1. SiS2 (space group P42/nmc): r2SCAN (remark: doubtful: it includes the strain energy of another functional's geometry) ΔE relative to I-42d 51.93 meV/atom